Simulation summary

| Crystal | Space group | System | Functional | Remark | ΔE$_f$ [eV atom⁻¹] | experiment |
|---|---|---|---|---|---|---|
| Ti$_4$CO$_2$N | No. 123 | superlattice, 1/1 stacking | DFT (PBEsol) | - | -2.03 | - |
| AgGa$_3$As$_2$Se$_2$ | No. 115 | - | r2SCAN meta-GGA | - | -0.48 | - |
| MnRhZn2 | P4/mmm | - | MACE-MPA-0 (machine-learned potential) | - | -0.24 | - |
| Ca2LaScCu2Se6 | P-1, triclinic | 2 + 2 superlattice | DFT (PBEsol) | - | -1.46 | - |
| Cr2As | Fm-3m | - | r2SCAN meta-GGA | not the ground state; doubtful | 0.09 | - |
| Zr$_2$WSiGe | No. 26 | superlattice, 2/2 stacking | r2SCAN meta-GGA | - | -0.72 | - |
| W4Ni | I4/m | - | optPBE-vdW | doubtful: it includes the strain energy of another functional's geometry | 0.22 | - |
| NbMoRu2Co2 | P-3m1 | 2 + 2 superlattice | DFT (PBEsol) | - | -0.14 | - |
| Co$_2$NiCuAl$_2$In$_2$ | No. 25 | superlattice, 1/1 stacking | HSE06 hybrid DFT | doubtful | -0.19 | - |
| PtNiGe | No. 129 | - | LAK | doubtful: it includes the strain energy of another functional's geometry | -0.32 | - |
| NbNi$_2$ | No. 71 | - | r2SCAN meta-GGA | - | -0.22 | - |
| Co2ZrGe2 | I4/mmm | - | RPA@r2SCAN | - | -0.46 | - |
| B33 ZrPt | - | - | MACE-MPA-0 (machine-learned potential) | - | -1.08 | formation enthalpy = -190 kJ/mol |
| YLuBiO$_2$ | No. 65 | superlattice, 1/1 stacking | HSE06 hybrid DFT | doubtful: it includes the strain energy of another functional's geometry | -2.84 | - |
| Ti$_2$Co$_2$SiGe | No. 26 | superlattice, 4/4 stacking | PET-OMat-S (machine-learned potential) | - | -0.72 | - |
| CeS$_2$ | No. 225 | - | r2SCAN meta-GGA | - | -2.03 | CeS2 (phase not stated): formation enthalpy = -2.225 eV/atom (298 K) |
| HfTiIr$_2$ | No. 51 | superlattice, 2/2 stacking | r2SCAN meta-GGA | - | -0.98 | - |
| Nb$_2$Ta$_2$AlGa | No. 187 | superlattice, 1/1 stacking | r2SCAN meta-GGA | - | -0.22 | - |
| Nb$_2$Ni$_3$ | No. 129 | - | DFT (PBEsol) | - | -0.22 | - |
| BaPb$_2$ | No. 164 | - | r2SCAN meta-GGA | - | -0.66 | - |
| Hf$_2$Pd$_2$Ni$_2$ZnGa | No. 115 | superlattice, 1/1 stacking | r2SCAN meta-GGA | - | -0.58 | - |
| YSeS | No. 47 | superlattice, 1/1 stacking | r2SCAN-L | doubtful: it includes the strain energy of another functional's geometry | -1.81 | - |
| TiSnSe$_2$S$_2$ | No. 8 | superlattice, 1/1 stacking | rev-vdW-DF2 | - | -0.80 | - |
| Ni$_6$MnBi | No. 166 | superlattice, 2/2 stacking | r2SCAN meta-GGA | doubtful: it includes the strain energy of another functional's geometry | 0.03 | - |